DFT results

compound & space group & system & method & strain perpendicular to the (001) plane [%] \\
\hline
FeSn₂ & I4/mcm & (001) biaxial strain, ε = -2.4% & PBEsol & 1.397 \\
Al₅CoMn₄ & P4/mmm & (001) biaxial strain, ε = -0.5% & r2SCAN & 0.683 \\
O₄TaTi & I-4m2 & (001) biaxial strain, ε = +1.6% & r2SCAN & -2.060 \\
N₄Rb₂TiW & I-4 & (001) biaxial strain, ε = +1% & HSE06 & -0.906 \\
Sr₃Zn & P4/mmm & (001) biaxial strain, ε = +2% & r2SCAN & -1.924 \\
Bi₂ClGdO₄ & P4/mmm & (001) biaxial strain, ε = -2% & PBEsol & 1.519 \\
Si₂WZr₂ & P4/mbm & (001) biaxial strain, ε = +0.8% & r2SCAN & -0.685 \\
Mg3Lu4Al & P4/mmm & +1.2% biaxial strain in the (001) plane & r2SCAN & -1.353 \\